{"compound": "tetragonal cadmium antimonide", "space_group": "P4/mmm", "experiment": "CdSb (Pbca): formation enthalpy = -15.1 kJ/mol (298 K)", "method": "PET-OMat-S (machine-learned potential)", "formation enthalpy [eV atom⁻¹]": 0.07}
{"compound": "orthorhombic Gd2LaAu4Al4", "space_group": "Immm", "method": "PBE+U", "maximum local spin moment [Bohr magnetons]": 6.950}